Calculated properties

formula	case	method	remark	result
gaseous AsO2Br	name: bromodioxoarsenic	binary-encounter-Bethe (BEB) theory on Hartree-Fock orbitals with an ωB97M-V threshold	not checked against measurements	electron-impact total ionization cross section (TICS) at 12 eV 0.0130 Å²
gaseous HfCl3(OMe)	name: trichloro(methoxo)hafnium	binary-encounter-Bethe (BEB) theory on Hartree-Fock orbitals with an ωB97M-V threshold	not checked against measurements	electron-impact total ionization cross section (TICS) at 12 eV 0.133 Å²; electron-impact total ionization cross section (TICS) at 15 eV 1.64 Å²
gaseous TaCl5(AsH3)	name: (arsine)pentachlorotantalum	binary-encounter-Bethe (BEB) theory on G0W0 levels//ωB97X-D3(BJ)	not checked against measurements	electron-impact total ionization cross section (TICS) at 12 eV 0.620 Å²; electron-impact total ionization cross section (TICS) at 15 eV 4.14 Å²; electron-impact total ionization cross section (TICS) at 20 eV 11.2 Å²; electron-impact total ionization cross section (TICS) at 30 eV 20.0 Å²; electron-impact total ionization cross section (TICS) at 50 eV 26.3 Å²; electron-impact total ionization cross section (TICS) at 70 eV 27.1 Å²
gaseous NbO(OMe)3	name: trimethoxooxoniobium	binary-encounter-Bethe (BEB) theory on G0W0 levels//ωB97X-D3(BJ)	not checked against measurements	electron-impact total ionization cross section (TICS) at 12 eV 0.468 Å²; electron-impact total ionization cross section (TICS) at 15 eV 2.31 Å²; electron-impact total ionization cross section (TICS) at 20 eV 6.55 Å²; electron-impact total ionization cross section (TICS) at 30 eV 12.9 Å²; electron-impact total ionization cross section (TICS) at 50 eV 18.7 Å²; electron-impact total ionization cross section (TICS) at 70 eV 20.4 Å²
gaseous ReO3	name: rhenium trioxide	binary-encounter-Bethe (BEB) theory on G0W0 levels//ωB97X-D3(BJ)	not checked against measurements	electron-impact total ionization cross section (TICS) at 12 eV 0.0360 Å²; electron-impact total ionization cross section (TICS) at 15 eV 0.608 Å²; electron-impact total ionization cross section (TICS) at 20 eV 2.44 Å²; electron-impact total ionization cross section (TICS) at 30 eV 5.16 Å²; electron-impact total ionization cross section (TICS) at 50 eV 7.78 Å²; electron-impact total ionization cross section (TICS) at 70 eV 8.66 Å²
gaseous SiMe2F2	name: difluorodimethylsilane	binary-encounter-Bethe (BEB) theory on G0W0 levels//ωB97X-D3(BJ)	not checked against measurements	electron-impact total ionization cross section (TICS) at 12 eV 0.0232 Å²; electron-impact total ionization cross section (TICS) at 15 eV 0.397 Å²; electron-impact total ionization cross section (TICS) at 20 eV 2.45 Å²; electron-impact total ionization cross section (TICS) at 30 eV 6.02 Å²; electron-impact total ionization cross section (TICS) at 50 eV 9.38 Å²; electron-impact total ionization cross section (TICS) at 70 eV 10.4 Å²
gaseous SiEt2Cl2	name: dichlorodiethylsilane	binary-encounter-Bethe (BEB) theory on G0W0 levels//ωB97X-D3(BJ)	not checked against measurements	electron-impact total ionization cross section (TICS) at 12 eV 0.262 Å²; electron-impact total ionization cross section (TICS) at 15 eV 2.58 Å²; electron-impact total ionization cross section (TICS) at 20 eV 7.83 Å²; electron-impact total ionization cross section (TICS) at 30 eV 15.2 Å²; electron-impact total ionization cross section (TICS) at 50 eV 20.9 Å²; electron-impact total ionization cross section (TICS) at 70 eV 21.8 Å²